Computed values

At the PBE level, Ge3Si [P-3m1, #164] (-0.8% [0001] uniaxial strain) shows a min. optical phonon freq. at Γ (imag. as negative) of 53.56 cm^-1.
According to r²SCAN, a sheet of ZrCl has a min. optical phonon freq. at Γ (imag. as negative) of 89.43 cm^-1.
According to PET-MAD-S 1.6 (machine-learned potential), inverse perovskite Ca3SnO has a min. optical phonon freq. at Γ (imag. as negative) of 122.7 cm^-1.
At the optB88-vdW level, a two-dimensional crystal of tungsten diselenide (WSe2) shows a min. optical phonon freq. at Γ (imag. as negative) of 165.6 cm^-1.
According to r²SCAN, InGaN2 [P3m1, #156] (+1.5% (0001) biaxial strain) has a min. optical phonon freq. at Γ (imag. as negative) of 115.6 cm^-1.
According to PBE, KNbSe2 [P63/mmc, #194] (-1% (0001) biaxial strain) has a min. optical phonon freq. at Γ (imag. as negative) of 37.10 cm^-1.
At the MACE-MPA-0 (machine-learned potential) level, Ga6NP2As3 [P3m1, #156] shows a min. optical phonon freq. at Γ (imag. as negative) of 38.70 cm^-1.
At the PET-OMat-S (machine-learned potential) level, Cr4AlSnC2 [P-6m2] shows a min. optical phonon freq. at Γ (imag. as negative) of 74.73 cm^-1.